Computed values

Formula	Symmetry	Method	K0 [GPa]
Hf-Bi compound Hf₃Bi₂	No. 166	PET-OMat-S (machine-learned potential)	78
K₂ScSbTe₃S	No. 6	SevenNet-0+D3(BJ) (machine-learned potential)	28
GaAl₅As₆ (gallium aluminum arsenide)	No. 25	GGA-PBEsol	72
WPd2	Immm	GGA-PBEsol	271
InAl₂GaPSb₃	No. 8	GGA-PBEsol	56
BaMgSb (barium magnesium antimonide)	No. 139	HSE	34
ZrMoN (zirconium molybdenum nitride)	No. 129	PET-OMat-S (machine-learned potential)	230
Sc-Co-Ni-Pt compound Sc₆Co₂NiPt₃	No. 107	PET-OMat-S (machine-learned potential)	120
Na₂ScO₆I	No. 148	rVV10	120
LuCuGe (lutetium copper germanide)	No. 186	PET-MAD-S 1.6 (machine-learned potential)	93
Ti₄NiPt₃Ge₄ (titanium nickel platinum germanide)	No. 215	GGA-PBEsol	165
Rh-Ni-Ga compound Rh₃NiGa₂	No. 164	PET-OMat-S (machine-learned potential)	195
Hg₃ZnS₃Te	No. 6	GGA-PBEsol	57
Ba₄SbAs	No. 123	HSE	27
Ba3Sc2ZrSO8	C2/m	MACE-MPA-0 (machine-learned potential)	115
V₂CSb	No. 194	HSE	145
Cs2K2BeSb2	R-3m	PET-MAD-S 1.6 (machine-learned potential)	12
Y-Ni-Zn compound YNi₃Zn₂	No. 191	GGA-PBEsol	138
Ta-Al-In compound Ta₂Al₃In	No. 69	PET-MAD-S 1.6 (machine-learned potential)	89
Au2GeSe3	Cc	MACE-MPA-0 (machine-learned potential)	22
Cd₆ZrO₈ (cadmium zirconium oxide)	No. 225	PBEsol+U+D3(BJ)-ATM	132
TiSi₄C₅	No. 82	PET-MAD-S 1.6 (machine-learned potential)	204
GaAl₂P₃ (gallium aluminum phosphide)	No. 21	GGA-PBEsol	86
Ca-La-Ag-Ga compound CaLaAgGa	No. 216	PET-OMat-S (machine-learned potential)	46